We ran BEEF-vdW on Al<sub>2</sub>Ba<sub>3</sub>Sn<sub>2</sub> (space group No. 71) (remark: doubtful: it includes the strain energy of another functional's geometry) and found that its formation energy is -0.52 eV/atom.

When B<sub>4</sub>Cr(0 0 1) surface (space group No. 58) (8.5 Å film) is calculated with BEEF-vdW, the E<sub>vac</sub> − E<sub>F</sub> is 4.97 eV.

We ran HISS+SOC on scheelite-type GeO<sub>4</sub>Zr and found that its computed largest E<sub>g</sub> near the Fermi energy is 6.898 eV and its computed E<sub>LUMO</sub> − E<sub>HOMO</sub> is 6.898 eV.

We ran DFT (PBEsol) on the (100) surface of GdTe2 (space group P4/nmm) (11.0 Å film) and found that its E<sub>vac</sub> − E<sub>F</sub> is 5.04 eV.

We ran SCAN+rVV10 on CdLiRbS<sub>2</sub> (space group No. 119) and found that its computed largest E<sub>g</sub> near the Fermi energy is 2.447 eV and its computed E<sub>LUMO</sub> − E<sub>HOMO</sub> is 2.447 eV.

When HgMg<sub>2</sub>S<sub>3</sub>(0 1 0) surface (space group No. 43) (18.2 Å film) is calculated with DFT (PBEsol), the ionization energy is 6.30 eV.

We ran r2SCAN+D3(BJ) on CuZr<sub>8</sub>(0 0 1) surface (space group No. 139) (8.4 Å film) and found that its surface formation energy is 1.76 J m-2.

We ran r2SCAN+SOC on Au<sub>3</sub>In<sub>3</sub>PdSn<sub>2</sub> (space group No. 156) and found that its average DOS within approximately ±0.4 eV of the Fermi level is 0.336 states/eV per atom.

We ran DFT-LDA on a slab model of the (100) surface of Al<sub>8</sub>Cu (about 8 Å thick ({110} on the underlying cubic axes)) and found that its E<sub>vac</sub> − E<sub>F</sub> is 3.77 eV.

When a K<sub>Cs</sub> center in Al<sub>2</sub>Cs<sub>2</sub>O<sub>7</sub>Sb<sub>2</sub> (space group No. 164) (1 in 6) is calculated with HSE06 hybrid DFT, the computed largest E<sub>g</sub> near the Fermi energy is 4.709 eV and the computed E<sub>LUMO</sub> − E<sub>HOMO</sub> is 4.709 eV.

We ran HSE06 hybrid DFT on Pb<sub>6</sub>STe<sub>5</sub>(10-10) surface (space group No. 164) (7.8 Å film) and found that its mean nearest-neighbour distance is 2.973 Å, its slab thickness d between the centres of the outermost atoms is 7.170 Å and its minimum interatomic distance is 2.743 Å.

When an Y<sub>Sr</sub> center (site 1 of 2) in O<sub>9</sub>RuSr<sub>3</sub>Zr<sub>2</sub> (space group No. 123) (1 in 6) is calculated with HSE06 hybrid DFT, the average DOS within approximately ±0.4 eV of the Fermi level is 0.076 states/eV per atom, the degree of spin polarisation around E<sub>F</sub> is -99.11 % and the largest local magnetic moment (spin contribution) is 1.003 μ_B.

When AlW (space group No. 129) is calculated with DFT (PBEsol), the average DOS within approximately ±0.2 eV of the Fermi level is 0.465 states/eV per atom and the mean Fermi velocity ⟨v<sub>F</sub>⟩ is 4.341 10⁵ m/s.

We ran MACE-MPA-0 (machine-learned potential) on a Rh<sub>Co</sub> center in Co<sub>2</sub>CuSi<sub>2</sub> (space group No. 127) (1 in 12) and found that its ΔE<sub>sub</sub> is -0.21 eV.

We ran BEEF-vdW on Li<sub>2</sub>NbO<sub>3</sub>(0 1 0) surface (space group No. 12) (13.2 Å film) and found that its ionization energy is 4.23 eV.

When CaGa<sub>5</sub>Sc<sub>4</sub>(1 1 0) surface (space group No. 123) (7.1 Å film) is calculated with r2SCAN+D3(BJ), the E<sub>vac</sub> − E<sub>F</sub> is 3.85 eV.

When Br<sub>2</sub>OV (space group No. 71) is calculated with HSE06+D3(BJ), the magnetic moment per atom is 0.25 μ_B/atom.

We ran HSE06 hybrid DFT on a Sn<sub>Ga</sub> center (6-fold site) in Ga<sub>2</sub>GeO<sub>5</sub> (space group No. 58) (1 in 8) and found that its computed largest E<sub>g</sub> near the Fermi energy is 3.781 eV and its computed E<sub>LUMO</sub> − E<sub>HOMO</sub> is 0.000 eV.

When Ag2HgSnS2Se2 (space group P1) is calculated with DFT (PBEsol), the cell volume per atom is 25.6 Å³ per atom.

We ran r2SCAN meta-GGA on Ag<sub>2</sub>Cu<sub>2</sub>Te<sub>4</sub>Ti (space group No. 5) and found that its formation energy is -0.35 eV/atom.

When Ni<sub>2</sub>P<sub>2</sub>Yb(1 0 0) surface (space group No. 139) (5.8 Å film) is calculated with r2SCAN meta-GGA, the mean nearest-neighbour distance is 2.337 Å, the slab thickness d between the centres of the outermost atoms is 4.047 Å and the minimum interatomic distance is 2.179 Å.

When Pb<sub>3</sub>S<sub>2</sub>Se (space group No. 71) is calculated with HSE06 hybrid DFT, the computed minimum vertical band gap is 0.829 eV.

We ran HSE06 hybrid DFT on a Va<sub>In</sub><sup>0</sup> center (site 2 of 3) in AlIn<sub>6</sub>N<sub>8</sub>Sc (space group No. 12) (32-atom cell, from the pure elements) (remark: doubtful: it includes the strain energy of another functional's geometry) and found that its energy of formation is 5.23 eV.

We ran r2SCAN+D3(BJ) on a Mg<sub>Bi</sub> center in Bi<sub>2</sub>Ca<sub>2</sub>Se<sub>5</sub> (space group No. 164) (1 in 8) and found that its unit-cell edge length a is 4.134 Å, its c is 16.42 Å, its average nearest-neighbor distance at the 6-coordinate dopant site is 2.819 Å and its relative change in volume per atom is -2.363 %.